Within PBEsol, MnCoFe2Ni2 in P2/m is found to have a θD from elastic constants of 551.1 K.
Within r2SCAN, orthorhombic BaCuGa2 in Cmcm is found to have a θD from elastic constants of 244.8 K.
orthorhombic Hf4C3O in Cmmm was studied in PBEsol, where its θD from elastic constants equals 530.8 K.
Within PBEsol, Heusler Co2FeIn in Fm-3m is found to have a θD from elastic constants of 385.6 K.
Within HSE06, tetragonal V2Al in I4/mmm (with the lattice vectors of Nb2Al) is found to have a θD from elastic constants of 448.6 K.
tetragonal BaCuPSe4 in I-4 was studied in r2SCAN, where its θD from elastic constants equals 165.6 K.
cubic MnRh2Ga in Fm-3m was studied in r2SCAN, where its θD from elastic constants equals 423.0 K.
Within PBEsol, LaPd in Pnma is found to have a θD from elastic constants of 178.4 K.
Within r2SCAN, orthorhombic TaWNiAl5 in Pmm2 is found to have a θD from elastic constants of 476.1 K.
tetragonal TiNbSb in I4mm was studied in PBEsol, where its θD from elastic constants equals 404.2 K.
orthorhombic Zr2ZnN in Cmcm was studied in PBEsol, where its θD from elastic constants equals 464.8 K.
tetragonal LuNbO4 in I4_1/amd was studied in r2SCAN, where its θD from elastic constants equals 355.2 K.